[scalar-relativistic r2SCAN] pair of neutral As and I atoms in vacuum, lowest state found, φ defined by V(r) = (Z_1Z_2e²/4πε_0r)φ(r) (remark: not checked against measurements): ratio of the interatomic potential to the unscreened nuclear Coulomb repulsion at 2.2 Å = -0.000156, ratio of the interatomic potential to the unscreened nuclear Coulomb repulsion at 2.4 Å = -0.000235
[r2SCAN+rVV10] one Fe atom on defect-free freestanding single-layer 1T-PtS2, adsorbed state, 48-atom supercell of the sheet (remark: the spin state depends on the k-mesh): HOMO energy relative to the vacuum level on the atom's side = -5.10 eV, LUMO energy referenced to vacuum at the atom-bearing face = -4.70 eV
[CCSD(T)//ωB97X-D3(BJ)] PH3⁺ + BCl2 + 2e⁻ fragmentation channel of gas-phase BCl2(PH3) under electron impact (remark: not checked against measurements): thermodynamic energy threshold E_thr at 0 K = 10.61 eV
[CCSD(T) with measured sublimation enthalpies] reaction Rh(CH2CHCHCH2)Cp(g) + 47/2 O3(g) → Rh(s) + 9 CO2(g) + 47/2 O2(g) + 11/2 H2O(g): reaction enthalpy at 298 K = -88.26 eV
[HSE06 ΔSCF on r2SCAN+rVV10 geometries] hydroxylated wz-ZnO(0001) (5.6 μ-OH nm⁻²), surface O atom (bonded to Zn, and to W of the adsorbate; 0.5 Å above the adsorbate-free surface's top heavy atom) beside the adsorbed product of the step O-H* + WF6 → O-WF5* + HF, coverage 0.92 × 10¹⁴ cm⁻² (remark: its lab check passed, but had no case like this; the slab has an unscreened polarization field; the slab's own field lowers the top's lines by roughly 0.2 eV against the substrate's; the product may have lower forms; less sure, as electrons probably drifted into a level that the hole pulls down): O 1s BE (vs. E_vac of the adsorbate-free surface, one-point calibration to experiment) = 533.88 eV, O 1s core-level shift with respect to the substrate line = 0.76 eV
[PW6B95-D3(BJ)//ωB97X-D3(BJ)] product complex of the gas-phase protolysis Ni(acac)2 + HCl → Ni(acac)Cl + Hacac, triplet; Hacac: acetylacetone (enol), acac: acetylacetonate (remark: not checked against measurements; a ground state's spin is unsure): relative enthalpy ΔH at 298 K (isolated reactants taken as zero) = -57.9 kJ mol⁻¹
[r2SCAN+rVV10] bare, unpassivated (100) MgO, surface O atom (bonded to 4 Mg, and to Si of the adsorbate; 0.6 Å above the adsorbate-free surface's top heavy atom) beside intact adsorbed Si2Cl6, coverage 0.71 × 10¹⁴ cm⁻² (remark: a bond of the surface opens): shortest O-Mg bond distance = 2.23 Å, longest O–Mg bond length = 2.38 Å, substrate–adsorbate bond distance d(O–Si) = 1.65 Å
[r2SCAN + Landauer transport] (3 1 0) antiphase domain boundary with translation vector 1/2[1 -1 1] in ScAl with the CsCl structure (remark: this method missed its lab check on pure metals' clean boundaries; without spin, though a magnetic state lies lower): RA product = 2.73 fΩ m², electron reflection coefficient R (mean) = 51.0 %, Landauer conductance per unit area = 0.1869 ×10¹⁵ S/m²
[RPBE//rev-vdW-DF2] MoCl2 adsorbed on Si-terminated Mo5Si3(110) (remark: the same calculation in rev-vdW-DF2 missed its lab check): energy of formation from Mo(s), HCl(g) and H2(g) = -1.56 eV
[r2SCAN+rVV10] pseudomorphic Ag on bare ZrN(100), 3 monolayers: E_vac − E_F = 4.14 eV, shortest bond from the contact layer to a substrate N atom = 2.35 Å, net atomic charge from Bader analysis, per first-layer atom = -0.16 e, top-layer spin magnetic moment per atom (Hirshfeld, absolute value) = 0.00 μB, first moment of the top layer's d-projected DOS relative to E_F = -4.18 eV
[DFT-PBEsol] ruthenium aluminide in Pm-3m, random substitution of ruthenium by aluminum, Ru-site fraction 24%, overall site fraction 11.8/100: density of states at the Fermi level = 0.33 states/(eV atom)
[DFT-r2SCAN] near-interface oxygen vacancy in a-HfO2/a-In3GaZn2O8, d_int = 6.4 Å (in a-In3GaZn2O8, from interface #1) (remark: one site in one model; a metastable level in HSE06; the glass itself may hold the carrier; the same calculation in HSE06 missed its lab check): (+1/0) charge transition level above the VBM of amorphous In3GaZn2O8 = 1.08 eV
[TASK on r2SCAN geometries] Ge (Fd-3m) with P on 1.56% of the Ge sites (6.8×10²⁰ cm⁻³), periodic array of neutral dopants, at the undoped r2SCAN lattice, no spin-orbit coupling, conduction band edge taken at L (remark: not checked against measurements): E(lowest split CBM level, doped) − E_CBM(undoped) = -0.347 eV, spectral weight of the lowest level formed by splitting of the conduction band edge E_c = 12 %, energy of the second-lowest split conduction-band-edge level in the doped crystal relative to the undoped edge = -0.071 eV, fraction of conduction-band-edge spectral weight in the second lowest of the split levels = 84 %
[B2GP-PLYP-D3(BJ)//ωB97X-D3(BJ)] gas-phase ion-pair formation e⁻ + RhCp(CNMe) → RhCp⁺ + CNMe⁻ (as loosely held pieces) + e⁻, CNMe: methyl isocyanide (remark: not checked against measurements; a ground state's spin is unsure): thermodynamic energy threshold E_thr at 0 K = 8.63 eV
[RPBE//rev-vdW-DF2] dissociation of adsorbed SiH2OH into adsorbed SiHOH and H on Ru(0001) (remark: not checked against measurements; a bond is so stretched that an adsorbate may be little more than its pieces): surface reaction energy ΔE, each adsorbate in its own cell = -0.30 eV
[LDA on r2SCAN geometries] zinc selenide in F-43m, (111) ISF, p = 2×10²⁰ cm⁻³ (remark: not checked against measurements): planar fault energy = 23.0 mJ/m²
[DFT-r2SCAN] wurtzite-type AlN with scandium substituted on 8.33% of the cation sites, (0001) film, ε_xx = ε_yy = 0%, single SQS cell (Al44Sc4N48) (remark: the same calculation in r2SCAN+rVV10 missed its lab check): k_t² = 8.9 %
[r2SCAN + transition-state theory with r2SCAN vibrations] calcium monosilicide in Cmcm, Ca excess of 0.2 at.% (remark: this method missed its lab check on diffusion in compounds; a lower path may exist; uses lower magnetic states in which it wasn't relaxed): local Arrhenius slope at 300 °C, as an activation energy, of the net-transport (not tracer) diffusivity of Ca in the b direction = 2.62 eV, log10 D_Ca (cm²/s) at 100 °C, ∥ b, net transport, not tracer = -41.4, log10 D_Ca (cm²/s) at 300 °C, ∥ b, net transport, not tracer = -28.2, log10 D_Ca (cm²/s) at 400 °C, ∥ b, net transport, not tracer = -24.9, D_0,b(Ca), net-transport diffusion coefficient, not tracer = 6e-06 cm²/s, ΔV* for Ca diffusion ∥ b (net transport, not tracer) = 0.41 atomic volumes
[RPBE on r2SCAN geometries] bare Pt(111), one impact of a neutral 4 eV Xe atom, incident at 45° from the normal, on a line that passes 1.84 Å from Pt at the top and 1.91 Å from Pt at the top, slab at 0 K, at the moment of the greatest force on the projectile (remark: not checked against measurements; one trajectory, not a mean): potential energy with respect to the substrate at rest and the projectile at infinite separation = 2.14 eV
[ωB97M-V/SMD//B3LYP-D4] first transition state in the aqueous cleavage of the Si-O bond of Si(OH)3-OAl(OH)2(H2O) (a cluster model of a silicate of Al) by water (helped by H3PO4), 3 further explicit waters, etchant at 1 mol/L, associative path; at this point: Si-O forms: Wiberg bond order (WBO) of the silicon–oxygen bond to the leaving group = 0.79, charge of the central Si in Knizia's intrinsic atomic orbital scheme = 1.90 e, IAO atomic charge on the departing O atom = -1.06 e, WBI of the forming Si–O bond = 0.21
[scalar-relativistic PBE0] pair of neutral Na and In atoms in vacuum, lowest state found, E(AB) − E(A) − E(B) (remark: not checked against measurements): interaction energy at a separation of 0.5 Å = 1049.2 eV, interaction energy at a separation of 0.6 Å = 595.6 eV, interaction energy at a separation of 0.7 Å = 361.7 eV, interaction energy at a separation of 0.8 Å = 232.2 eV, interaction energy at a separation of 0.9 Å = 151.9 eV, interaction energy at a separation of 1 Å = 96.67 eV
[PBE0-D3(BJ)//ωB97X-D3(BJ)] gaseous Ge(GeH3)Cl3, name: trichloro(germyl)germane: ionization energy without geometry relaxation = 10.35 eV
[r2SCAN+rVV10] hydrogen-free silicon oxycarbide glass with 9 atomic percent carbon (simulated as Si42C10O64), reaction Si-O + HCl → Si-Cl + H-O of one molecule with one Si-O bond, in the final state of the reaction at Si in 4-fold O coordination, cleaving a typical 1.63 Å bond to O that linked 2 Si at an angle of 134° (remark: the glass is a bond-switching model; the attacked bond doesn't fully break): d(Si–O) between the attacked and leaving atoms = 2.11 Å, Si–Cl distance (attacked atom to the molecule's Cl) = 2.09 Å, distance between the Cl of the molecule and the transferred H = 2.75 Å, d(O_leaving–H_transferred) = 0.98 Å
[a collision-limit estimate on ωB97M(2)//PBE0-D3(BJ)] gas-phase reaction Ni(CO)3(N2) → Ni(CO)3 + N2 (remark: not checked against measurements): upper limit of log10 k∞ (k∞ in s⁻¹) at 200 °C = 9.2, upper limit of log10 k∞ (k∞ in s⁻¹) at 300 °C = 10.5, upper limit of log10 k∞ (k∞ in s⁻¹) at 400 °C = 11.5
[DFT-PBEsol] iridium in Fm-3m, surface step with line direction [010] on the (100) plane, mean for Ir atoms coordinated by 8 atoms within 3.25 Å, non-reconstructed (501) vicinal with single-height steps separating terraces of width 9.6 Å: z − z_bulk (z along the outward normal of the vicinal surface) = -0.11 Å, mean bond strain with respect to the bulk crystal = -1.5 %, centroid of the occupied d-projected DOS with respect to E_F = -2.98 eV
[DFT-r2SCAN] amorphous Ga-Zn-O with Ga:Zn = 2:1, O atom (bonded to 1 Ga and 2 Zn; 3.32 Å from the defect) at an O vacancy (charge 0; the missing O was bonded to 3 Ga; nearest metals Ga at 1.4 Å, Ga at 1.6 Å, Ga at 2.3 Å, Ga at 3.4 Å and Zn at 3.4 Å) (remark: such values missed their lab check; a learned potential made the glass; the sign means little, as η is near 1): nuclear quadrupole coupling constant C_Q of ¹⁷O = -3.99 MHz, EFG asymmetry parameter η = 0.93
[RPBE//rev-vdW-DF2] OSiO(ads) → SiO(ads) + O(ads) on Si-terminated C54-phase TiSi2(111) (remark: the surface itself rearranges): reaction barrier measured from the adsorbed reactant = 0.63 eV
[HSE06 on r2SCAN geometries] amorphous In-Ga-O with In:Ga = 3:1, O atom (bonded to 4 In at 2.08 to 2.38 Å), defect-free, melt-quenched sample 3 (remark: such values missed their lab check; a learned potential made the glass): nuclear quadrupole coupling constant C_Q of ¹⁷O = 3.52 MHz
[transition-state theory on rev-vdW-DF2//r2SCAN+rVV10] amorphous SiO2 film surface with an areal OH density of 4.1/nm², reaction O-H* + AlMe2(OiPr) → O-AlMe(OiPr)* + CH4 (AlMe2(OiPr) = isopropoxodimethylaluminium) at a full inhibitor layer of acetic acid (bound by AcOH + OH* → C2H3O2* + H2O; 3.4 per nm²), 1.45 nm² supercell, gas pressure 10 Pa (remark: not checked against measurements; an unconfirmed saddle; one patch of a glass that a learned potential made; the separated products may be too high; the slab has a lower form; with estimated vibrations): common logarithm of the net per-site reaction rate in s⁻¹ at 150 °C, competition from other reactions ignored = -0.9, common logarithm of the net per-site reaction rate in s⁻¹ at 250 °C, competition from other reactions ignored = -1.3, common logarithm of the net per-site reaction rate in s⁻¹ at 350 °C, competition from other reactions ignored = -1.5
[r2SCAN+rVV10] (3-aminopropyl)triethoxysilane adsorbed on bare Co(0001), non-dissociative adsorption, θ = 0.68 nm⁻² (remark: at best metastable, as a reacted form is lower in r2SCAN+rVV10): adsorbate net charge from Bader analysis = -0.03 e, Φ(with adsorbate) − Φ(without adsorbate) = -1.92 eV, unsigned net spin moment of the adsorbate by Hirshfeld population analysis = 0.14 μB
[ωB97M(2)//PBE0-D3(BJ)] gas-phase reaction P(NMe2)3 + HF → PF(NMe2)2 + HNMe2 (remark: not checked against measurements; the barrier from the reactants' complex may be much higher): ΔH^‡ at 298 K for one step, referenced to isolated reactants = 65.5 kJ mol⁻¹
[r2SCAN+rVV10//rev-vdW-DF2] TaHCl4 adspecies on the Al termination of Al3Ta(110) (remark: the same calculation in rev-vdW-DF2 missed its lab check): energy of formation from Ta(s), HCl(g) and H2(g) = -5.75 eV